Q: What does LDA give for ScIn2BN4 in C2/m?
A: The electron effective mass is 0.14 m0.

Task: estimate the HSE06 result for a 2D form of Ge2PBr (-1.2% equibiaxial in-plane strain).
Answer: ionisation energy 5.8 eV

Task: estimate the r2SCAN result for Zn3S2Se in P3m1 (+1.5% (0001) biaxial strain).
Answer: calculated E_g^dir 1.990 eV

Task: estimate the PBEsol result for ordered CeCd0.5Hg0.5O3 in R32 (+1.2% (11-20) biaxial strain).
Answer: E_strain 1.654 meV/atom and half-trace of the in-plane stress tensor (compression negative) 1.654 GPa

Q: What does PBE0 give for ordered InAs0.5P0.5 in P-4m2?
A: The calculated E_g^dir is 1.281 eV.

Task: estimate the PET-MAD-S 1.6 (machine-learned potential) result for CdSi4 in Fmmm.
Answer: average volume per atom 19 Å3/atom

Task: estimate the LDA result for ZnS in P63/mmc (started as NiAs type) (remark: doubtful: it includes the strain energy of another functional's geometry).
Answer: relative total energy (P63/mmc phase taken as zero) 25.80 meV/atom

Q: What does PBE give for AgSn2 in P6/mmm (at 2 GPa)?
A: The (V − V_0)/V_0 is -3.433 %.

Q: What does r2SCAN+D3(BJ) give for ZrReS2Te2 in P-6m2 (under 2 GPa pressure)?
A: The a is 3.364 angstrom, the unit cell dimension c is 13.34 angstrom, the density ρ is 7.578 g/cm3, the nearest-neighbor distance averaged over all atoms is 2.661 angstrom, the minimum distance from S to its nearest neighbors is 2.403 angstrom and the longest S bond length in the first coordination shell is 2.403 angstrom.

Q: What does MACE-MPA-0 (machine-learned potential) give for CsInOS in Pmm2 (under 4.5 GPa pressure)?
A: The average volume per atom is 25 Å3/atom.

Task: estimate the r2SCAN result for RuRh in C2 (-0.5% biaxial strain in the (010) plane).
Answer: a 8.085 angstrom, b lattice parameter 4.707 angstrom, unit cell dimension c 5.045 angstrom, density ρ 12.50 g/cm3, nearest-neighbor distance averaged over all atoms 2.637 angstrom and minimum distance from Ru to its nearest neighbors 2.634 angstrom

Q: What does r2SCAN+rVV10 give for a sheet of Bi2Ga2As3Br3 (on the lattice of Bi2In2As3Br3)?
A: The calculated E_g^dir is 1.013 eV.